Simulation summary

PBE0-D3(BJ)//ωB97X-D3(BJ) run on intermediate of the gas-phase ligand exchange MoCp2Cl2 + Al(CH3)3 → Mo(CH3)Cp2Cl + Al(CH3)2Cl, singlet, whose only reacting bonds are the old Al-C and the new Al-Cl, off the path (remark: not checked against measurements; spin-contaminated) finished: enthalpy relative to the separated reactants at 298 K = 4.5 kJ mol⁻¹
ωB97M-V//ωB97X-D3(BJ) run on gas-phase dissociative ionization e⁻ + BPhCl2 → BPhCl + Cl⁺ + 2 e⁻ (remark: not checked against measurements) finished: thermodynamic threshold (T = 0 K) = 18.32 eV
PBEsol ΔSCF on r2SCAN+rVV10 geometries run on amorphous InGaZnO4 with 6.9 OH per nm², Cl atom (in Cl2Zr; bonded to Zr, and to Ga of the surface) of the adsorbed product of the step O-H* + O-ZrCl3* → (O)2ZrCl2* + HCl (earlier: ZrCl4 binds at O-H and loses Cl as HCl), coverage 0.86 per nm² (remark: its lab check passed, but had no case like this; one small patch, and a learned potential made the glass; the surface is metastable, as it has a lower form; the product may have lower forms) finished: Cl 2p3/2 core-level binding energy (CLBE, from the surface's pre-adsorption vacuum level, aligned to one measured peak) = 203.33 eV
r2SCAN run on Al3Sc (Pm-3m), L12 structure, in shear on (001) along [100], other stresses relaxed finished: Cauchy shear stress τ under 21% shear deformation = 10.2 GPa
r2SCAN run on zinc-blende GaSb (F-43m), Zn on Ga's site next to a vacancy of Sb, in its lowest form at each charge (remark: not checked against measurements) finished: relaxation volume in charge state 0 = -16.5 Å^3, minimum dE_f/dε over defect orientations for biaxial tensile strain in the (001) plane, charge state 0 = 34 meV/%, max. slope of formation energy vs. (001) biaxial tensile strain across orientational variants of the defect, charge 0 = 122 meV/%, dE_f/dε for uniaxial stress ∥ [110] (ε > 0 in tension, q = 0, min. over orientations) = 7 meV/%, strain derivative of the defect formation energy for uniaxial stress along [110] (tensile strain positive), charge state 0, maximum over defect orientations = 112 meV/%
rev-vdW-DF2 + harmonic transition-state theory run on inward migration of C at the (111) surface of ferromagnetic Ni, 2.1 C/nm², most stable surface site → most stable subsurface site within the top 2.15 Å (remark: this method missed its lab check) finished: log₁₀ rate constant (s⁻¹) at 200 °C = 5.0, log₁₀ rate constant (s⁻¹) at 300 °C = 6.4, log₁₀ rate constant (s⁻¹) at 400 °C = 7.4
RPBE ΔSCF on r2SCAN+rVV10 geometries run on bare Cu(111) surface, In atom (bonded to 3 C, and to 3 Cu of the surface) of intact adsorbed (3-dimethylaminopropyl)dimethylindium, surface coverage 1.14 nm⁻² (remark: its lab check passed, but had no case like this; partly dissociated, with a bond stretched by over 18%; its calibration, in a metal, may not carry over; at best metastable, as a reacted form is lower) finished: In 3d5/2 BE (vs. E_F, one-point calibration to experiment) = 443.10 eV
r2SCAN on HSE06 geometries run on diamond-cubic Ge (Fd-3m, no. 227), Y substitutional, at the measured lattice, charge 0, spin 1/2, about C3v symmetry, nucleus: Ge with 4 Ge at 2.43 to 2.61 Å and 1 Y at 2.92 Å, 5.68 Å from the atom with the most spin, mean of 3 alike (remark: this charge is never the stable one; probably depends on the cell's size; sensitive to the k-mesh; the isotropic part lacks core polarization) finished: a_iso(⁷³Ge) = -6.67 MHz, anisotropic ⁷³Ge hyperfine coupling constant b (A∥ = a + 2b) = -1.82 MHz
RPBE//rev-vdW-DF2 run on dissociation of adsorbed CH3CH2OH into adsorbed CH2CH2OH and H on PF3-precovered Ir(111) (2.9 PF3 per nm²), 1.03 nm² surface supercell (remark: any barrier to entering the layer is left out) finished: transition-state energy referenced to the vapour-phase reactant = 1.04 eV
PBEsol ΔSCF on r2SCAN geometries run on cubic GaAs, Mg–vacancy defect pair (Mg_Ga–V_As), charge 0, atom: Mg with 3 As at 2.60 to 2.64 Å and 1 Ga at 3.15 Å, part of the defect (remark: such values missed their lab check, which had only other elements; one k-point can split like atoms by about 0.3 eV; the frozen core may make Mg's shifts 10 to 20% too large) finished: Mg 2p XPS chemical shift vs. Mg on the Ga site (q = -1) = 1.00 eV
PBEsol run on single platinum adatom at an A-type step, with its square microfacet, on Pd(111) (remark: the same calculation in r2SCAN+rVV10 missed its lab check on metal adatoms; the adatom is metastable, as it's lower once it enters or rearranges the surface) finished: adsorption energy at the step foot, relative to the free atom (negative = bound) = -5.715 eV
PBE0-D3(BJ)/SMD//B3LYP-D4 run on wet chemical oxidation of the Ge-Sn bond in GeSn (cluster model GeF3-SnH3) by HO2⁻ in water, 1 M etchant, +3 explicit H2O, multi-step oxidation (remark: this method missed its lab check; another path, with a much lower barrier, may be taken instead; a lower path may exist) finished: ΔG‡ at 25 °C (maximum rise in G from the reactants or any prior on- or off-path minimum) = 58.6 kJ mol⁻¹, log10 of the reaction rate per bond in 1/s from the Eyring equation at 25 °C with 1 M etchant = 2.5
DD-RSH-CAM run on inverse spinel SnZn2O4 (P4122, no. 91), Ni-on-Sn substitution (remark: less sure for a partly filled d or f shell; the host's gap may be too wide; this method missed its lab check) finished: (−/2−) CTL above the VBM = 3.04 eV, (−/2−) CTL below the CBM = 1.74 eV
r2SCAN+rVV10 on rev-vdW-DF2 geometries run on bare WC(0001), ending in W, ordered monolayer of the carboxylic acid C7H6O2 (R-COOH → RCOO* + ½ H2, R = phenyl), 3.9 molecules per nm², 2 per cell (remark: this kind of calculation missed its lab check; such changes were mostly too negative; a carboxylate has bent over, and binds through its carbon too; a ring has leant over, and binds through its carbons) finished: work function shift ΔΦ on coating = -1.63 eV
HSE06 run on zinc-blende ZnSe (F-43m, no. 216), Li–N defect pair (Li_Zn–N_Se), ground-state structure at each charge state q (remark: the pair may not be bound; not checked against measurements) finished: algebraically smallest eigenvalue of P_ij, the elastic dipole tensor, in the -2 charge state with E_F at the valence-band edge (positive if the crystal expands) = -10.7 eV, middle principal elastic dipole moment at charge -2, Fermi level at VBM (sign convention: positive expands the crystal) = -10.7 eV, largest eigenvalue of the defect force-dipole tensor at charge -2, with the Fermi level at the valence band edge (positive when the defect expands the lattice) = -9.2 eV
rev-vdW-DF2 run on CH3C(O)2CHC(CH)O* → CH3C(O)2CHC(C)O* + H* on Rh(100) finished: breaking C-H bond distance at the TS = 1.53 Å, magnitude of the TS imaginary frequency with the slab atoms held fixed = 734 cm-1, Bader charge on the adsorbate in the transition state (net) = -1.42 e, ZPVE correction to the forward barrier height = -0.14 eV
DD-PBE0 on HSE06 geometries run on diamond cubic Si, Ga–Te defect pair (Ga_Si–Te_Si), charge 0, spin 1/2, about C3v symmetry, nucleus: Si with 4 Si at 2.36 Å, 4.48 Å from the atom with the most spin, mean of 3 alike, the lower in isotropic coupling's size of 2 such (remark: the cell is far too small for this state; sensitive to the k-mesh) finished: atomic spin population (Voronoi partitioning) = 0.002 electrons
TASK on r2SCAN geometries run on cubic BN (F-43m) with Be/(Be+B) = 3.12% (2.7×10²¹ cm⁻³), non-SOC calculation, ordered array of neutral impurities, host at its undoped r2SCAN lattice constants (remark: not checked against measurements) finished: energy shift of the top of the valence band on doping, with the cores of the host atoms lined up = 0.136 eV, valence-band-edge spectral weight after doping = 96 %, projection of the VBM state onto Be = 1.5 %, host-core-aligned shift of the conduction band minimum (CBM) with doping = 0.120 eV, remaining spectral weight at the bottom of the conduction band = 99 %, Be contribution to the conduction band minimum = 1.2 %
r2SCAN+rVV10 run on Ru(0001) with 0.25 ML of O in hcp hollows, (2×2), band of the skeletal bend at N bonded to two C, Ru and Ti (the lower in wavenumber of 2 such; one mode per cell) at the reacting site after the step Ti(NMe2)4 → Ti(NMe2)3* + NMe2*, 1.0 nm² supercell (remark: not checked against measurements; the product may have lower forms) finished: IR band intensity per simulation cell (electric field along the surface normal) = 2.1 km/mol
RPBE on r2SCAN geometries run on Al2Pt (Fm-3m, no. 225), vacancy-mediated migration of Zr, substitutional on the Al site, paired with V_Al (remark: not checked against measurements; activation energies built on it missed their lab check) finished: activation energy for migration in three dimensions = 0.91 eV, highest transition-state energy among the impurity hops, referenced to the ground-state impurity–vacancy complex = 0.60 eV
ωB97X-D3(BJ) run on precursor complex in the gas-phase ligand metathesis of SiH2(CH3)2 with AlH3 giving SiH3CH3 and AlH2(CH3), multiplicity: singlet finished: length of the Si–C bond that is cleaved in the reaction = 1.86 Å, Si-C MBO (bond broken on reaction) = 1.14, length of the Al–H bond that is cleaved in the reaction = 1.59 Å, Al-H MBO (bond broken on reaction) = 0.93, d(Si–H) for the bond formed by the reaction = 3.07 Å, Mayer bond order of the Si–H bond formed in the reaction = 0.00
r2SCAN ΔSCF on r2SCAN+rVV10 geometries run on clean β-Si3N4(0001) slab, surface Si atom (bonded to 3 N, and to N of the adsorbate; 0.4 Å below the adsorbate-free surface's top heavy atom) beside intact adsorbed NF3, surface coverage 0.67 nm⁻² (remark: its lab check passed, but had no case like this; the surface is metastable, as it has a lower form; at best metastable, as a reacted form is lower) finished: Si 2p3/2 core-level binding energy (CLBE, from the surface's pre-adsorption vacuum level, aligned to one measured peak) = 107.41 eV, Si 2p3/2 binding energy shift relative to the substrate peak = 0.60 eV, Si 2p3/2 CLS in the initial-state approximation, relative to the substrate peak = 0.60 eV, final-state contribution to the Si 2p3/2 core-level shift relative to the substrate peak = 0.00 eV
r2SCAN run on indium gallium oxide (amorphous, 1 In per 2 Ga), O atom (bonded to 3 Ga; 2.85 Å from the defect) at an O vacancy holding one H (charge +1; as H on metal; the missing O was bonded to 1 In and 2 Ga; nearest metals Ga at 1.7 Å, In at 2.2 Å, Ga at 2.4 Å, In at 3.2 Å and Ga at 3.6 Å) (remark: not checked against measurements; a learned potential made the glass; without the cell's charged background, about 0.2 eV higher per unit of positive charge; with the core hole its sign may differ) finished: O 1s BE shift (initial state only) vs. mean O BE of the defect-free film = 0.17 eV, ΔE_B(O 1s, initial state) with respect to the same site in the defect-free cell = 0.10 eV
HSE06 run on c-BN, vacancy–H defect pair (V_B–H_i), charge +1, spin 3/2, about C3v symmetry, nucleus: N with 3 B at 1.53 Å, with the most spin, mean of 3 alike (remark: a state with opposed spins is lower; not HSE06's ground state) finished: isotropic ¹⁴N hfcc = 12.1 MHz, dipolar hyperfine coupling T of ¹⁴N (A∥ = A_iso + 2T) = 12.3 MHz, e²Qq/h (¹⁴N) = 3.39 MHz, η_EFG = 0.00, atomic spin population (Voronoi partitioning) = 0.694 electrons, s-orbital spin population in the atom's PAW sphere = 0.022 electrons
optB86b-vdW on r2SCAN geometries run on MoN (Pnma, no. 62), Hf-on-Mo substitution, chemical-potential range limited by precipitation of the pure elements or by vacancies forming spontaneously, without other compounds as competing phases (remark: not checked against measurements; the perfect host can distort, which makes this less sure) finished: heat of solution of bulk hafnium at the Mo-rich limit = -2.03 eV, heat of solution of bulk hafnium at the N-rich limit = -3.11 eV
harmonic transition-state theory on r2SCAN+rVV10//rev-vdW-DF2 run on reaction SiH3N(CH3)2* → N(CH3)2* + SiH3* on Si-terminated TaSi2(10-12) precovered with 3.9 N(CH3)2 per nm², 1.53 nm² surface supercell (remark: the same calculation in rev-vdW-DF2 missed its lab check on clean surfaces' barriers; the barrier may be far too high, as the path may not begin at the reactant's lowest pose; the layer rearranges into a higher form than its reference, and a lower one may exist; a lower path, on which other bonds change too, may exist; may be too fast, as any rise to the separated fragments isn't counted) finished: log10 γ (reaction probability per gas-phase collision with the surface, no blocking by the layer, 300 °C) = -12.7
DD-r2SCAN run on ordered Hf0.5Zr0.5O2 (Pc, no. 7), Fe-on-Hf substitution, total magnetic moment 5 μB for q = -1 and 4 μB for q = -2 (remark: such barriers missed their lab check, and real ones can be far lower) finished: Marcus barrier for electron capture in charge state -1 = 0.52 eV
r2SCAN run on O vacancy with added NH near the interface of SiO2 on Si0.5Ge0.5(001) strained to Si, distance from interface 1 into the Si0.5Ge0.5: 0.3 Å (remark: one site in one model; not checked against measurements) finished: reaction energy for passivation exchanging atoms with gas-phase N2 and H2, Fermi level at mid-gap of Si0.5Ge0.5, exothermic negative = -2.75 eV, passivation reaction energy (negative if exothermic) from NH3, releasing H2 (Fermi level at mid-gap of Si0.5Ge0.5) = -1.76 eV
r2SCAN run on amorphous In-Ga-Zn-O (In:Ga:Zn = 5:1:3), O atom (bonded to 1 In, 1 Ga and 1 Zn at 1.83 to 2.08 Å), pristine structure from quench run 6 (remark: such values missed their lab check; a learned potential made the glass) finished: nuclear quadrupole coupling constant C_Q of ¹⁷O = 3.76 MHz, quadrupolar asymmetry = 0.54
r2SCAN on r2SCAN+rVV10 geometries run on a-SiO2 capped with 2.1 trimethylsiloxy and 2.1 OH groups per nm², reacted MeCHO (turned into C3H7O (with CH3 from the slab, on Si)), surface coverage 0.69 nm⁻² (remark: one small patch, and a learned potential made the glass; the surface is metastable, as it has a lower form; other products may be lower) finished: adsorbate-induced vacuum level shift relative to the adsorbate-free surface = 0.07 eV
RPBE ΔSCF on r2SCAN+rVV10 geometries run on W(110)-(2×1)-O (θ = 1/2, 3-fold hollow sites), Ru atom (in O2Ru; bonded to 2 O, and to 3 W of the surface) of reacted RuO4 (split into O2Ru (on W) and 2 × O (on W)), surface coverage 0.88 nm⁻² (remark: its lab check passed, but had no case like this; its calibration, in a metal, may not carry over; other products may be lower; less sure for a transition metal in a compound) finished: Ru 3d5/2 BE (vs. E_F, one-point calibration to experiment) = 279.12 eV
RPBE ΔSCF on r2SCAN+rVV10 geometries run on bare Ti(0001) surface, Si atom (in C3H7Si; bonded to 3 C, and to 4 Ti of the surface) of reacted SiMe3Cl (split into C3H7Si (on Ti), 2 × H (on Ti) and Cl (on Ti)), surface coverage 0.84 nm⁻² (remark: its lab check passed, but had no case like this; other products may be lower) finished: Si 2p3/2 BE (vs. E_F, one-point calibration to experiment) = 100.01 eV